Calculated properties

amorphous Ga-Zn oxide (Ga:Zn = 1:5), Zn atom (bonded to 4 O; 3.51 Å from the defect) at an O vacancy holding two H (charge 0; as two H on metals; the missing O was bonded to 4 Zn; nearest metals Zn at 1.6 Å, Zn at 2.1 Å, Zn at 2.1 Å, Zn at 2.7 Å and Zn at 3.5 Å) | r2SCAN (remark: such values missed their lab check; a learned potential made the glass; includes a lasting rearrangement of the glass) | ⁶⁷Zn quadrupolar coupling constant C_Q 18.3 MHz | electric field gradient asymmetry parameter 0.83
AlSb, Ge$_{Al}$ defect, charge -1, Ge relaxed off the site, like an interstitial beside a vacancy, no free-carrier scattering, 1e20 defects/cm³ | PBEsol (partly with r2SCAN force constants) + T-matrix and Boltzmann transport (remark: the same calculation in r2SCAN missed its lab check on dopants that give free carriers; from a small supercell, whose images affect the defect strongly) | mean phonon-defect scattering rate τ⁻¹ at 0.5 THz from the mass perturbation V$_M$ alone 0.012 ns⁻¹ | mean phonon-defect scattering rate τ⁻¹ at 1 THz from the mass perturbation V$_M$ alone 0.33 ns⁻¹ | mean phonon-defect scattering rate τ⁻¹ at 1.5 THz from the mass perturbation V$_M$ alone 6.6 ns⁻¹ | mean phonon-defect scattering rate τ⁻¹ at 2 THz from the mass perturbation V$_M$ alone 9.2 ns⁻¹ | mean phonon-defect scattering rate τ⁻¹ at 3 THz from the mass perturbation V$_M$ alone 2.3 ns⁻¹
fourth transition state in the aqueous cleavage of the B-N bond of B(NH2)2-NHB(NH2)2 (a cluster model of boron nitride) by water (helped by H3PO4), 3 further explicit waters, etchant at 1 mol/L, associative path; at this point: 3 H transfers | B3LYP-D4/C-PCM | B-N bond distance (bond to the leaving group) 1.602 Å | absolute value of the imaginary frequency 399 cm^-1
ZrSi$_2$ (Cmcm, #63), suspended (010)-oriented film, 1.73 nm in thickness,, 11 atomic layers, both faces Si-terminated and cut 2.14 Å above the next Zr layer, 300 K, current along [100] | r2SCAN (remark: not checked against measurements) | width-normalised ballistic conductance for a chemical potential shift of -0.2 eV 12.7 G₀/nm | width-normalised ballistic conductance for a chemical potential shift of -0.1 eV 12.3 G₀/nm | width-normalised ballistic conductance for a chemical potential shift of +0.1 eV 11.5 G₀/nm | width-normalised ballistic conductance for a chemical potential shift of +0.2 eV 11.4 G₀/nm
3C-SiC, V$_{C}$-N$_{C}$, 3C polytype, charge -1, Cs symmetry, atom: the defect's N, with 3 Si as neighbours | HSE06 at r2SCAN's lattice | largest wavenumber from the one-atom partial Hessian (rest of the lattice frozen) 722 cm^-1
a-InGaO (In:Ga = 1:5), O atom (bonded to 3 Ga; 2.31 Å from the defect) at an O vacancy (charge +2; the missing O was bonded to 4 Ga; nearest metals Ga at 2.1 Å, Ga at 2.3 Å, Ga at 2.4 Å, Ga at 2.7 Å and Ga at 3.1 Å) | r2SCAN (remark: such values missed their lab check; a learned potential made the glass; includes a lasting rearrangement of the glass) | NQCC C_Q for ¹⁷O 6.24 MHz | electric field gradient asymmetry parameter 0.39
AlN, Mg$_{Al}$-Ca$_{Al}$, charge +1, spin 3/2, about Cs symmetry, nucleus: N with 2 Al at 1.86 to 1.87 Å, 1 Mg at 2.11 Å and 1 Ca at 2.20 Å, with the most spin | DD-PBE0 on HSE06 geometries (remark: a state with opposed spins is lower; the ground state is unsure) | isotropic ¹⁴N hfcc 6.06 MHz | axial part b of the ¹⁴N hyperfine interaction (A∥ = a$_{iso}$ + 2b) 11.7 MHz | C$_Q$(¹⁴N) 5.81 MHz | Voronoi spin population of the atom 0.767 electrons
monoclinic HfO2 (P21/c), As on O's site, threefold O site, charge +5, As relaxed off the site, like an interstitial beside a vacancy, no free-carrier scattering, 1e20 defects/cm³, axes a < b < c | PBEsol (partly with r2SCAN force constants) + T-matrix and Boltzmann transport (remark: the same calculation in r2SCAN missed its lab check on dopants that give free carriers; the defect's scattering is probably a little low; the host's anharmonic force constants fit less well than usual) | lattice thermal conductivity along the a axis at 300 K 8.46 W/mK | κ$_L$ along b at 300 K 9.15 W/mK | phonon thermal conductivity normal to the (001) plane at 300 K 7.45 W/mK
fluorinated anatase TiO2(101), with 5.2 terminal F and 5.2 bridging F per nm², etch step *TiF2 + *O + HF(g) + H2O(g) → *TiF2-F + *O-H + H2O(g), where F is shared with Ti (HF splitting its H-F bond over TiF2 and O, with H2O as the proton's relay), 1.16 nm² cell | rev-vdW-DF2//r2SCAN+rVV10 (remark: not checked against measurements; a higher saddle may lie on the way; the product is barely a minimum; the saddle covers only a later part of the step; the saddle covers only part of the step) | reverse activation energy from the adsorbed products 0.04 eV
distorted, bare (100) slab of cubic TaN, I atom (in I2Si; bonded to Si, and to Ta of the surface; one of 2 alike) of reacted SiI4 (split into I2Si (on Ta) and 2 × I (on Ta)), coverage 0.65 per nm² | RPBE ΔSCF on r2SCAN+rVV10 geometries (remark: its lab check passed, but had no case like this; the thin slab distorts; the surface is metastable, as it has a lower form; the slab is probably too thin, so it may be 0.4 eV off; other products may be lower) | I 3d5/2 binding energy (referenced to the Fermi level, calibrated to one measured line) 619.75 eV
reaction Si$_3$H$_8$* → SiH$_3$SiH$_2$* + SiH$_3$* on Si-terminated CoSi$_2$(111) precovered with 6.3 CH$_2$CHCH$_2$ per nm², 1.12 nm² cell | harmonic transition-state theory on rev-vdW-DF2 (remark: this method missed its lab check on clean surfaces' barriers; the surface itself rearranges; the search may have missed a lower arrangement of the layer; no saddle, and the path may rise further) | log10 k$_{fwd}$ (s⁻¹) at 200 °C -15.9 | log10 k$_{fwd}$ (s⁻¹) at 300 °C -10.6 | log10 k$_{fwd}$ (s⁻¹) at 400 °C -6.9 | log10 of the probability of reaction per impinging gas molecule at 300 °C, provided the layer does not block it -23.1
MgAl$_2$O$_4$ spinel (Fd-3m, #227), Ti$_{Al}$ defect | DD-RSH-CAM (remark: this method missed its lab check on levels) | full width at half maximum of the emission band at 300 K for hole capture at charge 0 0.81 eV
product complex of Ti(CH$_3$)Cl$_3$ + Al(N(CH$_3$)$_2$)3 = Ti(N(CH$_3$)$_2$)(CH$_3$)Cl$_2$ + Al(N(CH$_3$)$_2$)2Cl (gas-phase ligand exchange), singlet | r2SCAN-D4//ωB97X-D3(BJ) (remark: not checked against measurements) | ΔH(298 K) relative to separated reactants -163.8 kJ/mol
β-Si$_3$N$_4$(0001) functionalized with NH$_2$ at 6.0/nm² and NH at 6.0/nm², band of the bend of CH bonded to two C (the 7th highest in wavenumber of 9 such; one mode per cell) at the reacting site after the step N-H* + SiPh(OMe)3 → N-SiPh(OMe)2* + MeOH, 1.5 nm² cell | r2SCAN+rVV10 (remark: such values missed their lab check in r2SCAN+rVV10; the product may have lower forms) | harmonic vibrational wavenumber ν̃ 867 cm^-1 | harmonic wavenumber ν̃ of the deuterated analogue (D instead of H) 676 cm^-1
Si (Fd-3m), Ir on Si's site at the Frank partial of interstitial type, Burgers vector 1/3⟨111⟩, line along ⟨110⟩, fault plane (111), core structure: 5/7 ring, with every atom fourfold, one defect per 15.4 Å of line | r2SCAN | shortest interatomic distance from Ir in the bulk crystal (charge state +1) 2.32 Å | Löwdin atomic charge on Ir in the bulk (q = +1) 0.17 e
ordered Hf$_{0.5}$Zr$_{0.5}$O$_2$ (P-1, #2), Sc$_{Zr}$ defect, an ordered alloy, in the growth that favours it most, with chemical potentials relative to the elements of -8.01 eV for Sc and -9.04 eV for Zr | r2SCAN with HSE06 band edges (remark: not checked against measurements) | defect formation energy of the +1 charge state for E$_F$ at the valence band edge 0.87 eV | defect formation energy of the -1 charge state for E$_F$ at the valence band edge 2.52 eV | defect formation energy E^f for a mid-gap Fermi level -0.17 eV